Compound, System, Functional, Remark, Result
clean (0001) facet of Ru, "trichloro(cyclopentadienyl)hafnium adsorbed on a full inhibitor layer of butanethiol (bound by BuSH → C4H9S* + ½ H2; 5.7 per nm²), 1.57 nm² cell", r2SCAN+rVV10, -, interatomic distance of the closest molecule–inhibitor hydrogen–hydrogen pair 2.27 Å; Hf height of the precursor above the pristine layer's top heavy atom 3.2 Å; net molecular charge in the adsorbed state (Bader partitioning) 0.00 e
bare TiN(100) surface, "tetrakis(dimethylamido)molybdenum adsorbed on a full inhibitor layer of butanethiol (bound by BuSH → C4H9S* + ½ H2; 5.6 per nm²), less one molecule per cell,, 1.78 nm² cell", r2SCAN+rVV10, its electronic state is in doubt; the reference layer relaxed to a lower form, interatomic distance of the closest molecule–inhibitor hydrogen–hydrogen pair 2.12 Å; Mo height of the precursor above the pristine layer's top heavy atom 3.3 Å; net molecular charge in the adsorbed state (Bader partitioning) 0.27 e
amorphous HfO2 with 6.7 OH per nm², "tetrakis(dimethylamido)hafnium adsorbed on a full inhibitor layer of benzenethiol (bound by PhSH + OH* → C6H5S* + H2O; 4.2 per nm²), 1.19 nm² cell", r2SCAN+rVV10, one patch of a glass that a learned potential made, interatomic distance of the closest molecule–inhibitor hydrogen–hydrogen pair 2.09 Å; Hf height of the precursor above the pristine layer's top heavy atom 2.7 Å; net molecular charge in the adsorbed state (Bader partitioning) 0.02 e
clean (110) facet of W, "(cyclopentadienyl)tris(dimethylamido)hafnium adsorbed on a full inhibitor layer of diethyl sulfide (bound by Et2S → C2H5S* + C2H5*; 2.7 per nm²), 1.48 nm² cell", r2SCAN+rVV10, -, interatomic distance of the closest molecule–inhibitor hydrogen–hydrogen pair 2.13 Å; Hf height of the precursor above the pristine layer's top heavy atom 2.8 Å; net molecular charge in the adsorbed state (Bader partitioning) 0.00 e